formula  space group  method  net magnetic moment [μB per atom]
ZrTa2Fe3  P4/mmm  r2SCAN meta-GGA  0.2
Sc4InSiC2  No. 187  r2SCAN meta-GGA  0.0